crystal & case & theory & isotropic ¹¹B hyperfine coupling a [MHz] & axial ¹¹B hyperfine coupling b (A∥ = a + 2b) [MHz] & quadrupole coupling eQVzz/h of ¹¹B [MHz] & net spin on the atom (in its Voronoi cell) [electrons] \\
\hline
hexagonal boron nitride & oxygen–silicon defect pair (O_N–Si_B), at the measured lattice, charge +1, spin 1/2, about Cs symmetry, nucleus: B with 3 N at 1.44 to 1.46 Å, 3.13 Å from the atom with the most spin & DD-PBE0 on HSE06 geometries & -0.87 & 1.05 & 3.76 & 0.020 \\